bare (110)-oriented tantalum surface, F atom (in FS; bonded to S) of reacted SF6 (split into FS (on Ta) and 5 × F (on Ta)), at a coverage of 0.81/nm² by RPBE ΔSCF on r2SCAN+rVV10 geometries (remark: its lab check passed, but had no case like this; other products may be lower) => binding energy of the F 1s photoemission line (zero at the Fermi level, calibrated using one measured line) 683.51 eV
Si(111), with one Cl on each top Si atom, F atom (bonded to Si of the surface; F-surface Si 1.61 Å) of reacted XeF2 (split into Xe (with no bond to the surface) and 2 × F (on Si)), coverage 0.87 per nm² by r2SCAN ΔSCF on r2SCAN+rVV10 geometries (remark: its lab check passed, but had no case like this; other products may be lower) => BE(F 1s) relative to E_vac of the surface prior to adsorption (single-line experimental calibration) 690.42 eV
wurtzite ZnO(10-10) fluorinated to 11.9 F/nm², F atom (bonded to 2 Zn of the surface) of reacted ClF3 (split into ClF2 (on O and Zn) and F (on Zn)), at a coverage of 0.75/nm² by r2SCAN ΔSCF on r2SCAN+rVV10 geometries (remark: its lab check passed, but had no case like this; the surface is metastable, as it has a lower form; other products may be lower) => BE(F 1s) relative to E_vac of the surface prior to adsorption (single-line experimental calibration) 691.28 eV
bare monoclinic HfO2(-111), F atom (bonded to Si, and to Hf of the surface; F-Si 1.80 Å, F-surface Hf 2.19 Å) of intact adsorbed SiF4, coverage 0.76 per nm² by HSE06 ΔSCF on r2SCAN+rVV10 geometries (remark: its lab check passed, but had no case like this; at best metastable, as a reacted form is lower) => BE(F 1s) relative to E_vac of the surface prior to adsorption (single-line experimental calibration) 690.76 eV